Simulation summary

cubic La-Ag compound LaAg2 (Fd-3m, No. 227), neutral Ag_La center, Ag-rich case, periodic cell with 24 atoms | GGA-PBE (remark: doubtful: it includes the strain energy of another functional's geometry) | formation energy -0.72 eV
rhombohedral lead hafnium zirconium oxide Pb2HfZrO6 (R3m, No. 160), neutral H_i center, 30-atom cell, chemical potentials of the pure elements | revPBE (remark: doubtful: it includes the strain energy of another functional's geometry) | formation energy 2.61 eV
hexagonal cesium indium oxide CsInO2 (P63/mmc, No. 194), neutral V_In center, 32-atom cell, chemical potentials of the pure elements | PW91 (remark: doubtful: it includes the strain energy of another functional's geometry) | formation energy 7.75 eV
Ga2NAs (Cm), neutral As vacancy (site 1 of 4), 32-atom cell, from the pure elements | r2SCAN+D3(BJ)-ATM (remark: doubtful: it includes the strain energy of another functional's geometry) | formation energy 2.36 eV